Calculated properties

HISS run on wurtzite ZnSe (P63mc), -2.25% uniaxial strain along [1-100] finished: conduction-band effective mass = 0.15 mₑ; vs experiment: unstrained ZnSe (cubic, F-43m): electron mass = 0.16 m_e
GGA-PBEsol run on BAlN2 (Pca21) finished: conduction-band effective mass = 0.66 mₑ